Calculated properties

formula & space group & method & remark & net magnetic moment [μB per atom] \\
\hline
AuI$_4$Li & P2$_1$/c, #14 & optB86b-vdW & - & 0.00 \\
B$_2$Ba$_3$Dy$_2$O$_9$ & P6$_3$/mmc, #194 & DFT-r2SCAN & 4f moments left out & 0.00 \\
EuY2O4 & Cmcm & DFT-r2SCAN & - & 0.00 \\
CaCuFe$_2$O$_5$ & P2$_1$/m, #11 & DFT-r2SCAN & - & 0.00 \\
Cl$_8$MnW$_2$ & P2/m, #10 & r2SCAN+U+rVV10 & - & 0.00 \\
BaIn$_2$ & P6/mmm, #191 & DFT-r2SCAN & - & 0.00 \\
LaOsSi$_3$ & I4mm, #107 & DFT-PBE & - & 0.00 \\
BePd$_2$Zn & P4/mmm, #123 & DFT-r2SCAN & - & 0.00 \\
Re3Be2Si4 & Fddd & DFT-PBE & - & 0.00 \\
2H-LiSe$_2$Ta & - & DFT-r2SCAN & - & 0.00 \\
Ca3Al & P63/mmc & DFT-r2SCAN & - & 0.00 \\
AgCu3TiS4 & P-43m & r2SCAN+rVV10 & - & 0.00 \\
Ba$_2$BiO$_6$Y & C2/m, #12 & r2SCANh & - & 0.00 \\
LiPZr & Pnma, #62 & DFT-r2SCAN & - & 0.00 \\
Al$_4$GdLu$_2$Sc & P4/mmm, #123 & DFT-r2SCAN & - & 0.90 \\
Pb$_2$Rb$_2$S$_3$ & C2/m, #12 & DFT-PBE & - & 0.00 \\
GaLiMg$_2$ & Fm$\bar{3}$m, #225 & DFT-PBE & - & 0.00 \\
MnO$_6$Pb$_2$V & Cm, #8 & r2SCAN+U+rVV10 & - & 0.00 \\
Sr2TeOF6 & Cc & DFT-r2SCAN & - & 0.00 \\
Fe$_2$GaSi & Fm$\bar{3}$m, #225 & DFT-r2SCAN & the magnetic order is undecided & 0.00 \\
BaCuGdTe$_3$ & Cmcm, #63 & DFT-PBE & - & 0.00 \\
CuScS2 & I-42d & HSEsol & - & 0.00 \\
indium(I) bromide (InBr) & Cmcm, #63 & DFT-r2SCAN & - & 0.00 \\
Au$_7$Ni$_2$P & P6$_3$/mmc, #194 & DFT-r2SCAN & - & 0.00 \\
CCaF$_2$O$_3$Ra & P6$_3$/mmc, #194 & DFT-PBEsol & - & 0.00 \\
CaNi$_2$Sn$_2$ & P2$_1$/m, #11 & DFT-PBE & - & 0.00 \\
aluminium oxyhydroxide (AlO(OH)) & Fdd2, #43 & DFT-r2SCAN & - & 0.00 \\
Au$_2$S$_2$Sr & I4$_1$/amd, #141 & r2SCAN+rVV10 & - & 0.00 \\
BrF$_5$RbRu & Amm2, #38 & r2SCAN+rVV10 & - & 0.00 \\
AgCl$_6$Rb$_2$Sc & Fm$\bar{3}$m, #225 & r2SCAN+rVV10 & - & 0.00 \\
sodium hydrogen sulfide (NaHS) & P2$_1$/m, #11 & r2SCAN+rVV10 & - & 0.00 \\
BaP2N4 & I-4m2 & DFT-r2SCAN & - & 0.00 \\